DFT results

According to DFT (r2SCAN), NaO$_6$Se$_2$Tl$_3$ (P$\bar{3}$m1, no. 164) has a conduction-band effective mass of 1.20 m_e.

According to DFT (r2SCAN), PtSbSn (P2$_1$/c, no. 14) has an ω$_p$ of 4.56 eV, a Fermi velocity v$_F$ (rms) of 7.95 ×10⁵ m/s, a ρλ of 20.2 ×10⁻¹⁶ Ω m², a minimum plasma energy ħω_p of 3.17 eV, an ω$_p$,max of 5.26 eV and a best-axis ρλ of 15.7 ×10⁻¹⁶ Ω m².